With DFT-PBE, we obtain for lanthanum lutetium aluminum oxide (LaLuAl2O6) [Pmma, No. 51] (-3.6% biaxial strain in the (010) plane) (remark: doubtful) a directional harmonic mean hole mass ⟨1/m_h*⟩⁻¹ of 1.287 m_e and an E_strained − E_unstrained of 40.07 meV/atom.